At the r2SCAN meta-GGA level, an O atom (bonded to 4 In; 2.67 Å from the defect) at an O vacancy with one H 2.5 Å away (charge -1; as H on metal; the missing O was bonded to 4 In; the metals nearest to the vacant site are In at 1.6 Å, In at 1.9 Å, In at 2.4 Å, In at 2.6 Å and Zn at 3.6 Å) in amorphous In-Zn oxide (In:Zn = 2:1) (remark: such values missed their lab check; a learned potential made the glass; it may ionize in a larger cell; metals trap two of the electrons, and in HSE06 such forms are almost never as stable as charge +1) shows a ¹⁷O quadrupolar coupling constant C_Q of -2.21 MHz and an asymmetry ηQ of the quadrupole coupling tensor of 0.76. At the HSE06 on r2SCAN geometries level, an O atom (bonded to 3 Ga at 1.81 to 1.97 Å) (the lower in coupling of 2 such) in amorphous In-Ga oxide (In:Ga = 1:2) (defect-free, quenched sample 4) (remark: such values missed their lab check; a learned potential made the glass) shows a ¹⁷O quadrupolar coupling constant C_Q of 5.50 MHz. At the HSE06 on r2SCAN geometries level, an O atom (bonded to 2 Ga at 1.80 to 1.83 Å) in Ga-Zn-O in the amorphous phase (Ga:Zn at. ratio 2:1) (defect-free, quenched sample 6) (remark: such values missed their lab check; a learned potential made the glass) shows a ¹⁷O quadrupolar coupling constant C_Q of -5.47 MHz. At the r2SCAN meta-GGA level, an O atom (bonded to 1 Ga and 3 Zn; 2.67 Å from the defect) at an O vacancy holding one H (charge -1; as H on metal; the missing O was bonded to 4 Zn; nearest metals Zn at 1.8 Å, Zn at 1.8 Å, Zn at 2.0 Å, Zn at 2.2 Å and Ga at 3.1 Å) in Ga-Zn-O in the amorphous phase (Ga:Zn at. ratio 1:2) (remark: such values missed their lab check; a learned potential made the glass; it may ionize in a larger cell; metals trap two of the electrons, and in HSE06 such forms are almost never as stable as charge +1) shows a ¹⁷O quadrupolar coupling constant C_Q of -4.25 MHz and an asymmetry ηQ of the quadrupole coupling tensor of 0.24. According to HSE06 on r2SCAN geometries, an O atom (bonded to 2 In and 2 Zn at 1.98 to 2.24 Å) in In-Zn-O in the amorphous phase (In:Zn at. ratio 1:3) (defect-free, quenched sample 6) (remark: such values missed their lab check; a learned potential made the glass) has a ¹⁷O quadrupolar coupling constant C_Q of 2.96 MHz. At the HSE06 on r2SCAN geometries level, an O atom (bonded to 1 Ga and 2 Zn; 3.78 Å from the defect) at an O vacancy (charge 0; the missing O was bonded to 2 Ga and 1 Zn; nearest metals Zn at 1.5 Å, Ga at 1.6 Å, Ga at 2.5 Å, Zn at 3.0 Å and Ga at 3.3 Å) in amorphous Ga-Zn oxide (Ga:Zn = 1:1) (remark: such values missed their lab check; a learned potential made the glass) shows a ¹⁷O quadrupolar coupling constant C_Q of 5.05 MHz. At the r2SCAN meta-GGA level, an O atom (neighbours Zn at 1.95 Å (which has 4 O), Zn at 1.96 Å (4 O), Zn at 2.17 Å (5 O), In at 2.18 Å (6 O); 3.18 Å from the defect) at an O vacancy holding one H (charge +1; as H on metal; the missing O was bonded to 4 Zn; nearest metals Zn at 1.9 Å, Zn at 2.0 Å, Zn at 2.1 Å, Zn at 3.1 Å and Zn at 3.1 Å) in In-Zn-O in the amorphous phase (In:Zn at. ratio 1:5) (remark: such values missed their lab check; a learned potential made the glass) shows a ¹⁷O quadrupolar coupling constant C_Q of 5.55 MHz and an asymmetry ηQ of the quadrupole coupling tensor of 0.31. According to r2SCAN meta-GGA, an O atom (bonded to 2 In, 1 Ga and 1 Zn at 1.88 to 2.40 Å) in amorphous In-Ga-Zn-O (In:Ga:Zn = 2:1:3) (defect-free, quenched sample 7) (remark: such values missed their lab check; a learned potential made the glass; the sign means little, as η is near 1) has a ¹⁷O quadrupolar coupling constant C_Q of 3.48 MHz and an asymmetry ηQ of the quadrupole coupling tensor of 0.92. According to HSE06 on r2SCAN geometries, an O atom (bonded to 3 Ga; 3.65 Å from the defect) at an O vacancy (charge +2; the missing O was bonded to 1 In and 2 Ga; nearest metals Ga at 2.1 Å, Ga at 2.3 Å, In at 2.4 Å, Ga at 3.1 Å and Ga at 3.2 Å) in In-Ga-O in the amorphous phase (In:Ga at. ratio 1:5) (remark: such values missed their lab check; a learned potential made the glass; includes a lasting rearrangement of the glass) has a ¹⁷O quadrupolar coupling constant C_Q of 6.62 MHz. At the r2SCAN meta-GGA level, an O atom (bonded to 3 In and 1 Ga at 2.04 to 2.22 Å) in amorphous In-Ga oxide (In:Ga = 3:1) (defect-free, quenched sample 5) (remark: such values missed their lab check; a learned potential made the glass) shows a ¹⁷O quadrupolar coupling constant C_Q of 2.69 MHz and an asymmetry ηQ of the quadrupole coupling tensor of 0.35. At the r2SCAN meta-GGA level, an O atom (bonded to 1 In and 3 Zn; 3.68 Å from the defect) at interstitial H (charge -1; as a hydroxyl; nearest metals Zn at 2.2 Å, Zn at 2.4 Å, Zn at 2.5 Å, In at 2.7 Å and In at 2.7 Å) in amorphous In-Zn oxide (In:Zn = 1:2) (remark: such values missed their lab check; a learned potential made the glass; metals trap two of the electrons, and in HSE06 such forms are almost never as stable as charge +1; includes a lasting rearrangement of the glass) shows a ¹⁷O quadrupolar coupling constant C_Q of -3.51 MHz and an asymmetry ηQ of the quadrupole coupling tensor of 0.44. At the r2SCAN meta-GGA level, an O atom (bonded to 2 Ga and 1 Zn; 2.60 Å from the defect) at interstitial H (charge -1; as H on metal; nearest metals Ga at 1.5 Å, Zn at 2.3 Å, Ga at 3.1 Å, Ga at 3.2 Å and Ga at 3.2 Å) in amorphous In-Ga-Zn oxide (In:Ga:Zn = 1:2:1) (remark: such values missed their lab check; a learned potential made the glass; usually not the lowest form at this charge) shows a ¹⁷O quadrupolar coupling constant C_Q of 4.67 MHz and an asymmetry ηQ of the quadrupole coupling tensor of 0.59. At the HSE06 on r2SCAN geometries level, an O atom (bonded to 1 In, 2 Ga and 1 Zn; 3.80 Å from the defect) at interstitial H (charge -1; as a hydroxyl; nearest metals Ga at 2.5 Å, In at 2.7 Å, Ga at 2.9 Å, In at 2.9 Å and Ga at 3.1 Å) in amorphous In-Ga-Zn-O (In:Ga:Zn = 2:3:1) (remark: such values missed their lab check; a learned potential made the glass; metals trap two of the electrons, and in HSE06 such forms are almost never as stable as charge +1) shows a ¹⁷O quadrupolar coupling constant C_Q of 3.18 MHz. At the LAK on r2SCAN geometries level, an O atom (bonded to 3 In and 1 Ga; 3.39 Å from the defect) at an O vacancy (charge 0; the missing O was bonded to 1 In and 2 Ga; nearest metals In at 1.6 Å, Ga at 1.7 Å, Ga at 2.2 Å, Zn at 3.4 Å and Zn at 3.5 Å) in amorphous In-Ga-Zn-O (In:Ga:Zn = 2:1:1) (remark: such values missed their lab check; a learned potential made the glass) shows a ¹⁷O quadrupolar coupling constant C_Q of 3.53 MHz. According to r2SCAN meta-GGA, an O atom (bonded to 2 In and 2 Zn; 3.76 Å from the defect) at interstitial H (charge -1; as a hydroxyl; nearest metals Zn at 2.4 Å, In at 2.6 Å, In at 2.6 Å, In at 2.7 Å and In at 2.9 Å) in amorphous In-Zn oxide (In:Zn = 5:1) (remark: such values missed their lab check; a learned potential made the glass; metals trap two of the electrons, and in HSE06 such forms are almost never as stable as charge +1; includes a lasting rearrangement of the glass) has a ¹⁷O quadrupolar coupling constant C_Q of 2.56 MHz and an asymmetry ηQ of the quadrupole coupling tensor of 0.80. At the HSE06 on r2SCAN geometries level, an O atom (bonded to 2 Ga and 1 Zn at 1.82 to 2.00 Å) (the higher in coupling of 2 such) in amorphous In-Ga-Zn oxide (In:Ga:Zn = 1:4:1) (defect-free, quenched sample 4) (remark: such values missed their lab check; a learned potential made the glass; the sign means little, as η is near 1) shows a ¹⁷O quadrupolar coupling constant C_Q of 5.22 MHz.